Simulation summary

Q: What does ωB97X-D3(BJ) give for gaseous Ti(OMe)4(SMe2)⁺ (doublet, cation of: (dimethyl sulfide)tetramethoxotitanium)?
A: The max Hirshfeld ρ_spin(OMe) over individual ligands is 0.22 and the Hirshfeld spin population on the dimethyl sulfide ligand is 0.75.